DFT results

Task: estimate the PBEsol result for In6Ga6AsP2Sb9 [P1].
Answer: mixing energy relative to In2Ga2AsSb3 and In2Ga2PSb3 in the Cm structure 0.093 meV/atom